According to GGA-PBEsol, Mo_3 on Si(111) terminated with 1 ML CH3, counted as one CH3 per top Si atom (lowest form found, unreacted with the surface) (remark: the same calculation in r2SCAN+rVV10 missed its lab check; rests on an intact structure that is metastable against reacting with the surface) has an energy per atom relative to the bulk metal of 4.29 eV and a binding energy per atom against free atoms (positive if bound) of 2.83 eV.
At the RPBE level, a 4-atom gold nucleus on clean TiN(111) (Ti-terminated) (lowest form found, unreacted with the surface) (remark: the same calculation in r2SCAN+rVV10 missed its lab check; the slab's magnetism may be an artefact) shows an energy per atom relative to the bulk metal of -1.12 eV, a binding energy per atom against free atoms (positive if bound) of 3.57 eV and an energy to split into adsorbed clusters of 2 and 2 atoms of -0.01 eV.
At the GGA-PBEsol level, a 6-atom Ir cluster on monolayer MoSe2 (lowest form found, unreacted with the surface) (remark: the same calculation in r2SCAN+rVV10 missed its lab check) shows an energy per atom relative to the bulk metal of 2.91 eV, a binding energy per atom against free atoms (positive if bound) of 5.46 eV and an energy to split into adsorbed clusters of 3 and 3 atoms of 4.01 eV.
At the r²SCAN+rVV10 level, a 5-atom Co cluster on bare cubic TaN(100), distorted (lowest form found, unreacted with the surface) (remark: this method missed its lab check; the slab's magnetism may be an artefact; a soft, vacancy-free slab, unlike the real crystal; the reference is hcp Co, though this method puts fcc lower) shows an energy per atom relative to the bulk metal of 1.22 eV.
According to r²SCAN+rVV10, a supported Rh_2 cluster on Ru(0001) with a quarter-monolayer (2×2) adlayer of hcp-site O (lowest form found, unreacted with the surface) (remark: this method missed its lab check; the slab's magnetism may be an artefact) has an energy per atom relative to the bulk metal of 1.42 eV and a binding energy per atom against free atoms (positive if bound) of 4.36 eV.
At the r²SCAN+rVV10 level, a 6-atom Ru cluster on bare monoclinic HfO2(-111) (lowest form found, unreacted with the surface) (remark: this method missed its lab check; the program warned about an electronic state) shows an energy per atom relative to the bulk metal of 2.33 eV, a binding energy per atom against free atoms (positive if bound) of 4.34 eV, an energy to split into adsorbed clusters of 4 and 2 atoms of 3.19 eV and an energy to split into adsorbed clusters of 3 and 3 atoms of 3.68 eV.
According to rev-vdW-DF2, Au_3 cluster adsorbed on a freestanding MoS2 monolayer with a top-side S vacancy concentration of 1/16 (lowest form found, unreacted with the surface) (remark: the same calculation in r2SCAN+rVV10 missed its lab check) has an energy per atom relative to the bulk metal of 0.86 eV and a binding energy per atom against free atoms (positive if bound) of 2.51 eV.
According to r²SCAN+rVV10, a 6-atom Ru cluster on β-Si3N4(10-10) with 4.5 NH2 and 4.5 NH per nm² (lowest form found, unreacted with the surface) (remark: this method missed its lab check) has an energy per atom relative to the bulk metal of 2.68 eV, a binding energy per atom against free atoms (positive if bound) of 3.99 eV and an energy to split into adsorbed clusters of 4 and 2 atoms of 4.52 eV.
At the rev-vdW-DF2 level, the Ru6 cluster on a (101)-oriented α-cristobalite SiO2 substrate with NH2 at an areal density of 4.9 nm⁻² (lowest form found, unreacted with the surface) (remark: the same calculation in r2SCAN+rVV10 missed its lab check; may include a change of the surface itself; the surface is metastable, as it has a lower form) shows an energy per atom relative to the bulk metal of 2.85 eV, a binding energy per atom against free atoms (positive if bound) of 4.31 eV and an energy to split into adsorbed clusters of 4 and 2 atoms of 4.78 eV.
According to r²SCAN+rVV10, the clean TiC(100) surface with an adsorbed Co_3 cluster (lowest form found, unreacted with the surface) (remark: this method missed its lab check; the reference is hcp Co, though this method puts fcc lower) has an energy per atom relative to the bulk metal of 1.24 eV.
At the rev-vdW-DF2 level, W_3 cluster on 1L-MoTe2 (lowest form found, unreacted with the surface) (remark: the same calculation in r2SCAN+rVV10 missed its lab check; the flat form isn't level) shows an energy per atom relative to the bulk metal of 4.28 eV and a binding energy per atom against free atoms (positive if bound) of 4.45 eV.
At the rev-vdW-DF2 level, Au_4/Ge(100)-p(2×2), clean, asymmetric dimers (lowest form found, unreacted with the surface) (remark: the same calculation in r2SCAN+rVV10 missed its lab check; rests on an intact structure that is metastable against reacting with the surface; the flat form isn't level) shows an energy per atom relative to the bulk metal of 0.38 eV, a binding energy per atom against free atoms (positive if bound) of 2.99 eV and an energy to split into adsorbed clusters of 2 and 2 atoms of 0.37 eV.
At the rev-vdW-DF2 level, the clean InP(110) surface with an adsorbed Ir_3 cluster (lowest form found, including any reaction with the surface) (remark: the same calculation in r2SCAN+rVV10 missed its lab check; may include a change of the surface itself; an atom lies within the surface; it reacts with the surface, and a lower structure may well be missing) shows an energy per atom relative to the bulk metal of 0.68 eV and a binding energy per atom against free atoms (positive if bound) of 7.03 eV.
According to r²SCAN+rVV10, a 6-atom Ru cluster on hydroxylated α-Al2O3(0001), with 15.3 bridging OH per nm² (lowest form found, unreacted with the surface) (remark: this method missed its lab check) has an energy per atom relative to the bulk metal of 2.96 eV, a binding energy per atom against free atoms (positive if bound) of 3.71 eV, an energy to split into adsorbed clusters of 4 and 2 atoms of 5.13 eV and an energy to split into adsorbed clusters of 3 and 3 atoms of 5.28 eV.
According to r²SCAN+rVV10, a 4-atom Cu cluster on bare α-MoO3(010) (lowest form found, unreacted with the surface) (remark: this method missed its lab check; may include a change of the surface itself) has an energy per atom relative to the bulk metal of 0.99 eV, a binding energy per atom against free atoms (positive if bound) of 3.15 eV and an energy to split into adsorbed clusters of 2 and 2 atoms of -0.02 eV.
According to RPBE, a 3-atom Rh cluster on bare C54-TiSi2(001) (lowest form found, including any reaction with the surface) (remark: the same calculation in r2SCAN+rVV10 missed its lab check; it reacts with the surface, and a lower structure may well be missing; the thin slab distorts; the surface is metastable, as it has a lower form) has an energy per atom relative to the bulk metal of -0.76 eV and a binding energy per atom against free atoms (positive if bound) of 5.75 eV.